DFT results

| crystal | symmetry | system | experimental value | theory | remark | result |
|---|---|---|---|---|---|---|
| Au$_{5}$Ba$_{3}$Mg | P6$_{3}$/mcm | - | - | r²SCAN | - | incompressibility 39 GPa |
| B$_{10}$Hf$_{4}$O$_{2}$RbSc$_{2}$ | P$\bar{6}$m2 | - | - | r²SCAN | - | incompressibility 196 GPa |
| ReSi$_{4}$V | Cmmm | - | - | r²SCAN | - | formation enthalpy -0.4 eV/atom |
| ScNi4Sn | F-43m | - | - | GGA-PBEsol | - | formation enthalpy -0.4 eV/atom |
| Sr2Mg4SbAs3 | P-3m1 | - | - | HSE | - | calculated min. direct gap 1.63 eV; bandgap calculated with spin–orbit coupling (SOC) 1.49 eV |
| chalcopyrite CuGaTe$_{2}$ | I$\bar{4}$2d | - | band gap = 1.23 eV (chalcopyrite) | HSE06 with spin-orbit coupling | - | calculated bandgap 1.1 eV |
| CoIn$_{2}$ | Fddd | (011) slab | - | PET-MAD | - | MLIP molecular adsorption energy of CO$_{2}$ (MLIP-relaxed structures) -0.43 eV |
| AsFMo$_{2}$O$_{8}$ | P$\bar{4}$2$_{1}$m | - | - | HSE06+D3 | - | calculated min. direct gap 4.48 eV; bandgap calculated with spin–orbit coupling (SOC) 4.12 eV; crystal density 4.88 g/cm^3; decomposition energy (negative if stable) 61 meV atom⁻¹ |
| Al$_{2}$GaInO$_{6}$ | C2/c | - | - | HSE | - | calculated min. direct gap 3.56 eV; bandgap calculated with spin–orbit coupling (SOC) 3.56 eV; crystal density 4.79 g/cm^3; decomposition energy (negative if stable) 98 meV atom⁻¹ |
| S$_{3}$Se$_{5}$TlV$_{4}$ | Cm | - | - | r²SCAN | - | cell volume per atom 25 Å^3/atom |
| WRh | P4/mmm | - | - | r²SCAN | - | cell volume per atom 15 Å^3/atom |
| As$_{8}$O$_{48}$Pr$_{23}$Tl | P1 | - | - | r²SCAN | - | formation enthalpy -3.0 eV/atom |
| Gd$_{2}$O$_{7}$PbZr | Imma | (101) slab | - | r²SCAN | may be polar | γ$_{surf}$ 1.0 J m-2 |
| Cr$_{3}$In$_{2}$O$_{12}$ | Ia$\bar{3}$d | (100) slab, spin-unpolarized | - | r²SCAN | - | VBM depth below vacuum 7.5 eV |
| wurtzite SZn | P6$_{3}$mc | - | band gap = 3.91 eV (2H, 2 K, gap at Gamma) | HSE | - | calculated bandgap 3.4 eV |
| F$_{2}$Mg | I4$_{1}$/amd | - | F2Mg (rutile, P42/mnm): bulk modulus = 99.6 GPa (isothermal, ultrasonic) | GGA-PBEsol | - | incompressibility 75 GPa |
| As$_{4}$GaGe$_{3}$ | P4$_{3}$32 | - | - | r²SCAN+rVV10 | - | crystal density 5.00 g/cm^3; decomposition energy (negative if stable) 117 meV atom⁻¹; crystal binding energy relative to isolated atoms 3.47 eV/atom |
| Cu$_{2}$HgO$_{4}$ | I4$_{1}$/a | (110) slab | - | r²SCAN+U+rVV10 | - | γ$_{surf}$ 1.3 J m-2 |
| MgMoN$_{2}$ | P$\bar{6}$m2 | temperature: 300 | - | r²SCAN | - | c-axis κ$_{lat}$ at 300 K from first-principles Boltzmann transport (r²SCAN) 23.29 W/mK |
| K$_{2}$O$_{5}$Si$_{2}$ | P2$_{1}$/c | - | K2O5Si2 (γ): formation enthalpy = -593.5 kcal/mol (298 K) | r²SCAN | - | formation enthalpy -2.7 eV/atom |
| Ag$_{24}$GaO$_{32}$Si$_{7}$ | R3 | - | - | r²SCAN | - | cell volume per atom 13 Å^3/atom |
| LiMg2Al2PTe4 | C2221 | - | - | r²SCAN | - | incompressibility 41 GPa |
| Zn5O2(PO4)2 | I-42d | - | - | r²SCAN+rVV10 | - | cell volume per atom 13 Å^3/atom |
| S$_{24}$Ta$_{3}$V$_{10}$ | Cm | - | - | r²SCAN | - | shear modulus μ 33 GPa; E-modulus 78 GPa |